Calculated properties

SnIr2RhMg2Y3 (space group Amm2, No. 38) was studied in r2SCAN meta-GGA, where its wavelength (dip in reflectance) equals 560 nm and its reflectance (dip in reflectance) equals 50 %.

Within r2SCAN meta-GGA, GaAg3Ca4 (space group Pmm2, No. 25) is found to have a wavelength (dip in reflectance) of 580 nm and a reflectance (dip in reflectance) of 63 %.

Sc2IrSi2 (space group P4/mbm) was studied in r2SCAN meta-GGA, where its wavelength (dip in reflectance) equals 490 nm and its reflectance (dip in reflectance) equals 41 %.

AlAuBa (space group P4/nmm, No. 129) was studied in r2SCAN meta-GGA, where its wavelength (dip in reflectance) equals 660 nm and its reflectance (dip in reflectance) equals 55 %.

PdIr5Mo2 (space group Amm2, No. 38) was studied in r2SCAN meta-GGA, where its wavelength (dip in reflectance) equals 690 nm and its reflectance (dip in reflectance) equals 61 %.

LaTiIr2Ga (space group I-4m2) was studied in r2SCAN meta-GGA, where its wavelength (dip in reflectance) equals 660 nm and its reflectance (dip in reflectance) equals 43 %.

Within r2SCAN meta-GGA, Ga2Ir4MgSc (space group P4/mmm, No. 123) is found to have a wavelength (dip in reflectance) of 400 nm and a reflectance (dip in reflectance) of 38 %.

Within r2SCAN meta-GGA, CuCoY2C (space group P4/mmm, No. 123) is found to have a wavelength (dip in reflectance) of 560 nm and a reflectance (dip in reflectance) of 43 %.

Within r2SCAN meta-GGA, B1 tantalum(IV) carbide is found to have a wavelength (dip in reflectance) of 400 nm and a reflectance (dip in reflectance) of 27 %.

Y6P2NS3 (space group C2/m) was studied in r2SCAN meta-GGA, where its wavelength (dip in reflectance) equals 570 nm and its reflectance (dip in reflectance) equals 8 %.

Ni2La3P2N3 (space group I4/mmm, No. 139) was studied in r2SCAN meta-GGA, where its wavelength (dip in reflectance) equals 710 nm and its reflectance (dip in reflectance) equals 23 %.

Within r2SCAN meta-GGA, AlGaAu2Y (space group P4/nmm, No. 129) is found to have a wavelength (dip in reflectance) of 410 nm and a reflectance (dip in reflectance) of 43 %.

Pd2BaGeSe4 (space group I-42m, No. 121) was studied in r2SCAN+rVV10, where its wavelength (dip in reflectance) equals 450 nm and its reflectance (dip in reflectance) equals 22 %.

Within r2SCAN meta-GGA, Y2ScZn3 (space group P4/mmm) is found to have a wavelength (dip in reflectance) of 410 nm and a reflectance (dip in reflectance) of 45 %.

Within r2SCAN meta-GGA, ZnCuPtTa (space group F-43m, No. 216) is found to have a wavelength (dip in reflectance) of 650 nm and a reflectance (dip in reflectance) of 53 %.

Within r2SCAN meta-GGA, GaCuRu2Sc4 (space group R-3m, No. 166) is found to have a wavelength (dip in reflectance) of 660 nm and a reflectance (dip in reflectance) of 39 %.